Calculated properties

Q: What does r2SCAN+rVV10 give for Fm-3m LaS(100) on Pa-3 PtP2(100)?
A: The shortest interatomic distance across the interface is 2.83 Å and the interface dipole barrier is -3.71 eV.

Q: What does r2SCAN+rVV10 give for an Im-3m Ta (100)/Fm-3m BaS (100) stack?
A: The shortest interatomic distance across the interface is 2.51 Å and the interface dipole barrier is 2.29 eV.

Q: What does r2SCAN+rVV10 give for a Fm-3m Ag (100)/P21/m ZrSe3 (001) stack?
A: The shortest interatomic distance across the interface is 2.62 Å and the interface dipole barrier is -0.680 eV.

Task: estimate the r2SCAN+rVV10 result for I-42d CuAlS2(110) on Fd-3m C(110).
Answer: shortest interatomic distance across the interface 1.86 Å

Task: estimate the r2SCAN+rVV10 result for a Fm-3m Ca (111)/P63/mmc CaIn2P2 (0001) stack.
Answer: shortest interatomic distance across the interface 3.25 Å and interface dipole barrier -1.26 eV

Q: What does r2SCAN+rVV10 give for a Fm-3m NdTe (100)/P42/mnm FeGa3 (001) stack?
A: The shortest interatomic distance across the interface is 2.92 Å and the interface dipole barrier is -0.960 eV.

Task: estimate the r2SCAN+rVV10 result for P-3m1 Zr5Te6(10-10) on P63/mmc YSF(0001).
Answer: shortest interatomic distance across the interface 2.13 Å and interface dipole barrier 0.272 eV

Q: What does r2SCAN+rVV10 give for a P4/nmm ZrSiSe (001)/I4/mcm TlInTe2 (110) stack?
A: The shortest interatomic distance across the interface is 3.54 Å and the interface dipole barrier is 0.351 eV.

Q: What does r2SCAN+rVV10 give for a P63/mmc Sr (0001)/Cm AlGa3N4 (010) [wurtzite (11-20)] stack?
A: The shortest interatomic distance across the interface is 2.37 Å and the interface dipole barrier is -1.70 eV.

Task: estimate the r2SCAN+rVV10 result for a Fm-3m Ag (111)/R-3m Sr3V2O8 (0001) stack.
Answer: shortest interatomic distance across the interface 2.65 Å and interface dipole barrier 2.06 eV

Q: What does r2SCAN+rVV10 give for a Fm-3m Au (111)/I-42m Ag2BaGeS4 (110) stack, lattice match 3?
A: The shortest interatomic distance across the interface is 2.50 Å and the interface dipole barrier is 0.827 eV.

Task: estimate the r2SCAN+rVV10 result for a Fm-3m PtSn2 (110)/C2/m Sc2Si2O7 (010) stack.
Answer: shortest interatomic distance across the interface 2.21 Å and interface dipole barrier 0.970 eV

Q: What does r2SCAN+rVV10 give for a R-3 BaSnF6 (01-12)/I-42d SiO2 (001) stack, lattice match 2?
A: The shortest interatomic distance across the interface is 1.64 Å and the interface dipole barrier is -2.13 eV.

Task: estimate the r2SCAN+rVV10 result for a Fm-3m Pt (100)/Cmcm Sr2Ta2O7 (010) stack, lattice match 2.
Answer: shortest interatomic distance across the interface 2.19 Å and interface dipole barrier 1.47 eV

Task: estimate the r2SCAN+rVV10 result for P4/mmm BaNb4O6(001) on P4/nmm LaOF(001).
Answer: shortest interatomic distance across the interface 2.10 Å and interface dipole barrier -1.46 eV

Task: estimate the r2SCAN+rVV10 result for Fm-3m Cu(111) on P-3m1 Mg3Sb2(10-11), fit 2.
Answer: shortest interatomic distance across the interface 2.43 Å and interface dipole barrier 1.69 eV